compound & symmetry & case & theory & result \\
\hline
As5Ga3In5Sb3 & Cm & - & DFT-HSE06 & theoretical energy of the lowest unoccupied state relative to the highest occupied state 0.049 eV \\
Mg5O6Zn & R3 & silver dopant on a magnesium site (AgMg) (site 3 of 3), 1 of 20 replaced & DFT-PBEsol & total spin moment ms of the cell 1 Bohr magnetons; maximum spin magnetic moment on a single atom 0.355 Bohr magnetons \\